With r2SCAN meta-GGA, we obtain for trigonal Rh3Ag2Sb (space group P-3m1, no. 164) an energy of formation of -0.05 eV/atom.
With revTPSS, we obtain for monoclinic wolframite ScNbO4 (remark: doubtful: it includes the strain energy of another functional's geometry) an energy of formation of -2.95 eV/atom.
Calculations on tetragonal La2Co4ZnGe3 (space group P-4m2, no. 115) with TM (remark: doubtful: it includes the strain energy of another functional's geometry) yield an energy of formation of -0.48 eV/atom.
Calculations on orthorhombic AgAl3 (space group Cmcm, no. 63) with HSE06 hybrid DFT (remark: doubtful: it includes the strain energy of another functional's geometry) yield an energy of formation of 0.02 eV/atom.
With r2SCAN meta-GGA, we obtain for LiAgO2 (space group C2/c) an energy of formation of -0.80 eV/atom.
With SevenNet-l3i5 (machine-learned potential), we obtain for tetragonal NaAcPb2Se4 (space group I4/mmm, no. 139) an energy of formation of -1.15 eV/atom.
Calculations on rhombohedral Sn2ScSbS5 (space group R3m, no. 160) with rVV10 yield an energy of formation of -0.89 eV/atom.
Calculations on tetragonal Sr4PBiO (space group I4mm, no. 107) with r2SCAN meta-GGA yield an energy of formation of -1.75 eV/atom.
Calculations on orthorhombic VMoNbC3 (space group Imm2, no. 44) with OFR2 (remark: doubtful: it includes the strain energy of another functional's geometry) yield an energy of formation of -0.40 eV/atom.
Calculations on trigonal Zr2TiVN4 (space group P3m1, no. 156) with RPA@r2SCAN yield an energy of formation of -1.46 eV/atom.
Calculations on tetragonal AgYS2 (space group I41/amd, no. 141) with r2SCAN meta-GGA yield an energy of formation of -1.57 eV/atom.
With optB88-vdW, we obtain for tetragonal BeLi2SnS4 (space group I-4, no. 82) an energy of formation of -1.14 eV/atom.
Calculations on hexagonal TiVInC (space group P-6m2, no. 187) with vdW-DF3-opt2 yield an energy of formation of -0.57 eV/atom.
With GGA-PBEsol, we obtain for monoclinic Sc2NbVO7 (space group Cm, no. 8) an energy of formation of -3.00 eV/atom.
Calculations on monoclinic Cd5S4Se (space group Cm, no. 8) with HSE06 hybrid DFT yield an energy of formation of -0.78 eV/atom.
Calculations on orthorhombic BaSrHgP2 (space group Cmc21, no. 36) with DFT-LDA (remark: doubtful: it includes the strain energy of another functional's geometry) yield an energy of formation of -0.92 eV/atom.
With MACE-MPA-0+D3(BJ) (machine-learned potential), we obtain for Cs2CdMgI2Br4 (space group I4/mmm) an energy of formation of -1.60 eV/atom.
Calculations on rhombohedral Sc4In2AlN7 (space group R3m, no. 160) with BEEF-vdW (remark: doubtful: it includes the strain energy of another functional's geometry) yield an energy of formation of -1.08 eV/atom.
With AM05, we obtain for Mn2CoIn (space group F-43m) (remark: not the ground state) an energy of formation of 0.25 eV/atom.
With r2SCAN+D3(BJ), we obtain for orthorhombic CuSnO3 (space group Pmma, no. 51) an energy of formation of -1.20 eV/atom.
With MACE-MPA-0 (machine-learned potential), we obtain for rhombohedral In3Ga2As5 (space group R3m, no. 160) an energy of formation of -0.26 eV/atom.
With rMS-RPBEl, we obtain for hexagonal NbW4MoC6 (space group P-6m2, no. 187) (remark: doubtful: it includes the strain energy of another functional's geometry) an energy of formation of -0.14 eV/atom.
With r2SCAN meta-GGA, we obtain for tetragonal ScZrZnCd (space group I4/mmm, no. 139) an energy of formation of -0.26 eV/atom.
With r2SCAN+rVV10, we obtain for tetragonal Rh3Cu (space group P4/mmm, no. 123) (remark: doubtful: it includes the strain energy of another functional's geometry) an energy of formation of 0.04 eV/atom.
Calculations on monoclinic NbOI3 (space group C2/m, no. 12) with rVV10 yield an energy of formation of -1.45 eV/atom.
With HSE06 hybrid DFT, we obtain for CaLaAgSeTe2 (space group Cmcm) an energy of formation of -1.49 eV/atom.
With HSE06 hybrid DFT, we obtain for rhombohedral Pb4SnSe2Te3 (space group R3m, no. 160) an energy of formation of -0.48 eV/atom.
Calculations on Ta3NbHf2C6 (space group P3m1) with TPSS yield an energy of formation of -0.86 eV/atom.
Calculations on orthorhombic BiAs3S6 (space group Pmc21, no. 26) with r2SCAN+D3(BJ) yield an energy of formation of -0.25 eV/atom.
With HSE06 hybrid DFT, we obtain for orthorhombic Ag10PtAu (space group Fmmm, no. 69) an energy of formation of -0.02 eV/atom.
With HSE06 hybrid DFT, we obtain for Ti3MoC2N2 (space group Cmmm) (remark: doubtful: it includes the strain energy of another functional's geometry) an energy of formation of -1.15 eV/atom.
With PBEsol+D3, we obtain for cubic Cu2In (space group Fd-3m, no. 227) (remark: doubtful: it includes the strain energy of another functional's geometry) an energy of formation of -0.05 eV/atom. In the lab, Cu2In (η, P63/mmc) shows a formation enthalpy of -24 kJ/mol.